DFT results

Task: estimate the PBEsol result for Mo5N8 in Cmcm.
Answer: crystal density 5.89 g/cm³ and decomposition energy ΔEd (compound minus competing phases) 226 meV atom⁻¹